First-principles data

## monoclinic ZrCrSe4 (zirconium chromium selenide) (space group P2/m, monoclinic)
SCAN results
electronic density of states near the Fermi level (within about 0.2 eV): 0.414 states/eV per atom
spin polarization ratio near the Fermi energy: 46.04 %
largest atomic spin magnetic moment: 2.921 μ_B